DFT results

We ran HSE06 on the (100) surface plane of SrPdRuGe2 [#119] (d_slab = 6.3 Å) and found that its work function is 3.73 eV.
We ran BLYP on the (100) surface plane of La4GaSb [#15] (d_slab = 12.3 Å) and found that its work function is 1.63 eV.